## Co$_3$Si$_7$ (Im$\bar{3}$m, no. 229)
r²SCAN results
total magnetic moment per atom: 0.00 Bohr magnetons per atom

## SiP (Pm)
r²SCAN results
total magnetic moment per atom: 0.00 Bohr magnetons per atom

## CaCu$_2$O$_2$ (P4$_1$2$_1$2, no. 92)
r2SCAN+U results
theoretical density: 4.82 g/cm³
decomposition energy (negative if stable): 33 meV/atom

## Sc$_4$AsSe$_3$ (P6$_3$/mmc, no. 194), (10$\bar{1}$1) slab
r²SCAN results
E$_{surf}$: 0.95 J m-2

## IrN2 (P21/c)
HSE06 results
calculated minimum direct band gap: 1.75 eV

## Al$_2$SeO$_6$ (P4$_2$/mnm, no. 136)
r²SCAN results
rigidity modulus: 157 GPa
E: 384 GPa

## Ti$_3$Nb$_2$C$_3$N$_2$ (P6$_3$mc, no. 186)
r²SCAN results
total magnetic moment per atom: 0.00 Bohr magnetons per atom

## LaZn$_3$Si (I4mm, no. 107)
r²SCAN results
total magnetic moment per atom: 0.00 Bohr magnetons per atom

## Mg$_2$TiCl$_6$ (P$\bar{3}$1m, no. 162)
r2SCAN+U+rVV10 results
bulk modulus: 23 GPa

## Ca5P8 (C2/m)
r²SCAN results
bulk modulus: 56 GPa

## bismuth fluoride (BiF$_3$) (R$\bar{3}$c, no. 167)
r²SCAN results
DOS effective mass of electrons m$_{de}$: 1.57 m_0
valence-band DOS effective mass: 0.30 m_0
smallest vertical gap to the next band up among states near the conduction band edge: 0.00 eV
electron effective mass in the lightest direction: 0.59 m_0
heaviest principal electron mass: 0.66 m_0
energy separation between the CBM and the opposite-spin conduction band edge: 0.00 eV

## Ca$_4$GeTe$_5$ (R$\bar{3}$m, no. 166)
r2SCANh results
formation energy per atom: -1.54 eV atom⁻¹